Task: estimate the r2SCAN+rVV10 result for Bi1 Br1 O5 Te2 [Cm].
Answer: mass density 6.24 g/cm3 and E_coh per atom 3.71 eV atom⁻¹

Task: estimate the r2SCAN+rVV10 result for CaBiBrCl [R-3m].
Answer: E_form -1.86 eV atom⁻¹

Task: estimate the HSE06 result for Ba1 Cl6 Ra2 [P3̄m1].
Answer: calculated minimum direct energy gap 6.70 eV

Task: estimate the r2SCAN result for B1 H3 Ni4 [C2/m].
Answer: E_form -0.02 eV atom⁻¹